crystal & space group & system & method & remark & result \\
\hline
KLi2NaTe2(110) surface & Pmma & film 9.3 angstroms in thickness & MS2 & doubtful: it includes the strain energy of another functional's geometry & surface energy 0.34 J m⁻² \\
S2Se4Sn3 & C2/m & - & r2SCAN+D3(BJ) & - & ΔHf -0.49 eV per atom \\
zinc-blende aluminum nitride(110) surface & - & film 18.6 angstroms in thickness & GGA-PBE & doubtful: it includes the strain energy of another functional's geometry & surface energy 2.30 J m⁻² \\
GaLi2Pd(110) surface & F-43m & film 6.4 angstroms in thickness & GGA-PBEsol & - & avg. NN distance rNN 2.513 Å; geometric slab thickness excluding atomic radii 4.756 Å; minimum atomic pair distance r_min 2.409 Å \\